The Be-In pair (Be_Ga–In_Ga) in beta-Ga2O3 (space group #12) (charge +1, spin 1, on the Ga site with 4 O at a mean 1.84 Å and the Ga site with 6 O at a mean 2.00 Å, about C1 symmetry, nucleus: In with 6 O at 2.06 to 2.26 Å, part of the defect, 2.26 Å from the atom with the most spin) was studied in DFT-HSE06 (remark: the isotropic part lacks core polarization), where its isotropic ¹¹⁵In hyperfine coupling a equals -38.8 MHz and its axial ¹¹⁵In hyperfine coupling b (A∥ = a + 2b) equals -0.77 MHz.

substitutional Bi solute at the (221)[1-10] Σ9 symmetric tilt grain boundary of fcc Al (GB coverage of one Bi atom per 0.48 nm², uniaxial strain along the GB normal at 0 K with no lateral strain, 80-site bicrystal supercell, shortest dimension 5.6 Å, 14 Å between GBs, zero strain at the solute-free bicrystal length, positive in tension) was studied in DFT-r2SCAN (remark: a rearranged structure's, as it has already given way in part), where its normal stress (at 24% strain) equals 6.5 GPa.

The Sr-vacancy pair (Sr_Hf–v_O) in monoclinic HfO2 (space group #14) (net charge 0, at the O lattice position having 3 Hf atoms 2.04 to 2.14 Å away) was studied in DFT-r2SCAN (remark: such values missed their lab check), where its initial-state O 1s binding-energy shift from the perfect crystal (one atom 2.4 Å from the defect's centre) equals -0.31 eV, its initial-state O 1s binding-energy shift from the perfect crystal (one atom 2.5 Å from the defect's centre) equals -0.76 eV, its initial-state O 1s binding-energy shift from the perfect crystal (one atom 2.6 Å from the defect's centre, the lower in value of 2 sorts there) equals -0.47 eV, its initial-state O 1s binding-energy shift from the perfect crystal (one atom 2.6 Å from the defect's centre, the higher in value of 2 sorts there) equals 0.43 eV, its initial-state O 1s binding-energy shift from the perfect crystal (one atom 2.7 Å from the defect's centre) equals -0.40 eV and its initial-state O 1s binding-energy shift from the perfect crystal (one atom 3.0 Å from the defect's centre, the 3rd highest in value of 3 sorts there) equals 0.09 eV.

the gas-phase reaction [RhCl(PF3)2]2 → 2 RhCl(PF3)2 was studied in a collision-limit estimate on ωB97M-V//PBE0-D3(BJ) (remark: not checked against measurements), where its log10 of an upper bound on the high-pressure rate constant in s⁻¹ (200 °C) equals -6.9, its log10 of an upper bound on the high-pressure rate constant in s⁻¹ (300 °C) equals -2.0 and its log10 of an upper bound on the high-pressure rate constant in s⁻¹ (400 °C) equals 1.4.

praseodymium-doped tetragonal ZrO2 (space group P42/nmc) with Pr on 18.8% of its cation sites and compensating vacancies on 4.69% of its O sites (stress-free, Zr26Pr6O61 SQS supercell, one configuration) was studied in DFT-HSE06 (remark: not checked against measurements; the tetragonal cell is distorted, and is tetragonal only on average; nearer to cubic than to tetragonal), where its shortest edge of the pseudocubic cell equals 5.184 Å, its middle edge of the pseudocubic cell equals 5.193 Å and its longest edge of the pseudocubic cell equals 5.210 Å.

orthorhombic InNi2Lu2 (space group #65) ((111) surface on top, current in-plane and orthogonal to [10-1], single-crystal, purely diffuse surfaces, a the shorter of the a and b axes) was studied in r2SCAN + a Boltzmann size-effect model (remark: not checked against measurements; its bulk resistivity comes from a calculation that missed its lab check), where its square-wire resistivity at 295 K (5 nm wide) equals 81.7 μΩ cm, its square-wire resistivity at 295 K (10 nm wide) equals 57.7 μΩ cm and its square-wire resistivity at 295 K (20 nm wide) equals 45.6 μΩ cm.

The O-Sc pair (O_C–Sc_Si) in 4H-SiC (4H polytype, charge 0, spin 1/2, on the hexagonal site of C and the quasi-cubic site of Si, about C1 symmetry, nucleus: Si with 3 C at 1.86 to 1.87 Å, with the most spin) was studied in DFT-HSE06 (remark: the isotropic part lacks core polarization), where its principal ²⁹Si hyperfine value (smallest in size) equals -276 MHz, its principal ²⁹Si hyperfine value (middle in size) equals -278 MHz and its principal ²⁹Si hyperfine value (largest in size) equals -456 MHz.

Within DFT (LDA), Hf0.5Zr0.5O2 in the polar orthorhombic (Pca2₁) phase with anion-site N (3.12%) and compensating vacancies on 1.56% of the O sites ((111) film, -2% biaxial strain, Hf16Zr16O61N2 SQS cell, single domain, axis 1 = long axis, axis 3 ∥ P (fluorite reference)) (remark: not checked against measurements) is found to have an elastic constant C11 of 443 GPa, an elastic constant C22 of 416 GPa, an elastic constant C33 of 408 GPa, an elastic constant C23 of 152 GPa, an elastic constant C13 of 157 GPa and an elastic constant C12 of 196 GPa.

Within DFT-r2SCAN, an O atom (bonded to 1 In, 2 Ga and 1 Zn; 2.49 Å from the defect) at an O vacancy holding one H (charge -1; as H on metal; the missing O was bonded to 1 In, 1 Ga and 2 Zn; nearest metals Zn at 1.3 Å, Ga at 1.9 Å, Zn at 1.9 Å, In at 2.6 Å and Ga at 3.2 Å) in InGaZnO4 quenched into the amorphous state at 3 K ps⁻¹ (remark: such values missed their lab check; a learned potential made the glass; it may ionize in a larger cell; metals trap two of the electrons, and in HSE06 such forms are almost never as stable as charge +1) is found to have a quadrupole coupling C_Q of ¹⁷O of 4.02 MHz and a field-gradient asymmetry η of 0.51.

Within r2SCAN ΔSCF, an O atom (neighbours In at 2.07 Å (which has 5 O), In at 2.19 Å (5 O), In at 2.29 Å (5 O), In at 2.43 Å (6 O); 3.05 Å from the defect) at an O vacancy with one H 3.1 Å away (charge -1; as H on metal; the missing O was bonded to 4 In; the metals nearest to the vacant site are In at 1.7 Å, In at 1.9 Å, In at 2.2 Å, In at 3.1 Å and In at 3.7 Å) in a-In–Ga–Zn–O with cation ratio In:Ga:Zn = 10:1:1 (remark: not checked against measurements; a learned potential made the glass; it may ionize in a larger cell; metals trap two of the electrons, and in HSE06 such forms are almost never as stable as charge +1; without the cell's charged background, about 0.2 eV higher per unit of positive charge) is found to have a core-level O 1s binding-energy shift (relative to its element's mean in the defect-free film) of 0.13 eV.

Ge on Zr's site next to Mg on Zr's site in monoclinic ZrO2 (space group P21/c) (charge -1, spin 1/2, about C1 symmetry, nucleus: Zr with 7 O at 2.05 to 2.31 Å, 3.64 Å from the atom with the most spin) was studied in DFT-HSE06 (remark: this charge is never the stable one; the isotropic part is numerically unsure by about 3 MHz; the isotropic part lacks core polarization), where its isotropic ⁹¹Zr hyperfine coupling a equals 2.55 MHz.

Within DFT-r2SCAN, an O atom (neighbours Zn at 1.90 Å (which has 3 O), Zn at 2.01 Å (4 O), Zn at 2.02 Å (4 O), Zn at 2.04 Å (4 O); 2.41 Å from the defect) at an O vacancy (charge +2; the missing O was bonded to 4 Zn; nearest metals Zn at 1.9 Å, Zn at 2.1 Å, Zn at 2.4 Å, Zn at 2.9 Å and Zn at 2.9 Å) in amorphous In-Zn oxide (In:Zn = 1:3) (remark: not checked against measurements; a learned potential made the glass; without the cell's charged background, about 0.2 eV higher per unit of positive charge; with the core hole its sign may differ) is found to have an initial-state O 1s binding-energy shift (relative to its element's mean in the defect-free film) of 0.33 eV and an initial-state O 1s binding-energy shift (relative to the same atom without the defect) of 0.81 eV.